At the HSE level, the Rh_Pt defect (site 3 of 3) in a sheet of VPt3S2Se6 (11.1% Rh) shows an EA of 5.6 eV. According to HLE16, the (1 1 0) HfS surface (space group I41md) (13.1 Å film) has an EA of 3.4 eV. According to TM, the (1 0 0) Ga5P2As2Sb surface (space group C2) (17.9 Å film) has an EA of 3.7 eV. According to HSE, the (11-20) MgAs2O6 surface (space group P-31m) (4.8 Å film) has an EA of 5.0 eV. According to DFT-LDA, the (11-20) GaAl3AsSb3 surface (space group P3m1) (4.3 Å film) has an EA of 3.9 eV. At the rVV10 level, a two-dimensional crystal of CdZn2Se3 (space group P21/m) (1 layer) shows an EA of 4.2 eV. At the GGA-PBEsol level, the (1 0 0) ordered In0.5Al0.5Se surface (space group P-1) (14.8 Å film) shows an EA of 3.9 eV. At the rev-vdW-DF2 level, the (1 0 0) ordered GaP0.75Sb0.25 surface (space group I-42m) (14.0 Å film) shows an EA of 4.6 eV. At the rVV10 level, the (100) surface of Cd2ZnSeTe2 (space group I-4m2) (4.4 Å film) shows an EA of 3.8 eV. At the vdW-DF-cx level, the (11-20) surface of CsRbAuCl (space group R3m) (9.6 Å film) shows an EA of 1.3 eV. At the HISS level, the (11-20) surface of ScCuSe2 (space group P3m1) (7.8 Å film) shows an EA of 3.3 eV. At the GGA-PBEsol level, the (010) surface of RbTlAu2I4 (space group I222) (4.3 Å film) shows an EA of 2.9 eV. At the r²SCAN level, the (1 0 0) K3H2F surface (space group Immm) (9.7 Å film) shows an EA of 0.4 eV. At the DFT-LDA level, the (010) surface of CdHg3ZnSe5 (space group Imm2) (8.5 Å film) shows an EA of 4.7 eV. According to r2SCAN+SOC, the (0 1 0) Ba2HgAsSb surface (space group P21/m) (9.4 Å film) has an EA of 2.8 eV. According to WC, the (010) surface of Hg2ZnS3 (space group Cmc21) (7.0 Å film) has an EA of 4.5 eV.